Simulation summary

Calculations on the (010) facet of monoclinic La-In-Ga compound La3In2Ga2 (C2/m, monoclinic) (10.4 Å slab) with BLYP yield a theoretical band gap of 0.00 eV.

Calculations on triclinic BiSb2GaTe6 (P1, triclinic) with HSE06 yield a theoretical smallest direct gap of 1.003 eV.

With PET-OMat-S (machine-learned potential), we obtain for a neutral missing Pd atom (site 4 of 4) in tetragonal Y-Ti-Pd compound Y2TiPd9 (P4/mmm, tetragonal) (relative to the pure elements, supercell of 24 atoms) a defect formation energy of 1.81 eV.

Calculations on orthorhombic Ta-Ag-Au compound Ta6Ag3Au (Amm2, orthorhombic) with PBEsol (remark: doubtful: it relaxed to a cell whose proportions differ from the given one's by over 8%) yield a density of states within about 0.4 eV of the Fermi level of 0.584 states/eV per atom, a shear modulus (Hill average) of 72.95 GPa, a Young's modulus (Hill average) of 194.1 GPa, a highest zone-centre vibration of the computed cell of 185.1 cm⁻¹, an energy of mixing from Ta3Ag2 and Ta3Au2 in the I4/mmm structure of -5.211 meV/atom and a Poisson's ratio (Hill average) of 0.330.

With PBEsol, we obtain for a Mn substitutional on Cu in chalcopyrite AlCuTe2 (1-in-8 replacement) a substitution energy of 1.33 eV.

With HSE06, we obtain for the (110) facet of tetragonal Ru-Cu-Al compound Ru4CuAl5 (P4/mmm, tetragonal) (8.5 Å slab) a work function of 4.77 eV.

With HSE06, we obtain for tetragonal K4Mg4As2BiSb (I4mm, tetragonal) a theoretical band gap of 1.44 eV.

Calculations on tetragonal La-Ti-Pt-Zn compound LaTiPt2Zn (I-4m2, tetragonal) with r2SCAN yield an energy of formation of -0.95 eV per atom.

Calculations on the (110) surface of Y2NiZn (Fm-3m) (12.1 Å film) with HSE06 yield a theoretical band gap of 0.00 eV.

Calculations on a two-dimensional crystal of trigonal HfZrTaS6 (hafnium zirconium tantalum sulfide) (P312, trigonal) (layer number N = 1) with r2SCAN+D3(BJ) yield a theoretical band gap of 0.00 eV.

Calculations on tetragonal Nb-Ru-Pt compound NbRuPt2 (P4/mmm, tetragonal) with HSE06 yield a density of states within about 0.4 eV of the Fermi level of 0.462 states/eV per atom.

Calculations on the (001) facet of orthorhombic Ni-Ti compound NiTi (Pnma, orthorhombic) (10.1 Å slab) with LDA yield a work function of 3.77 eV.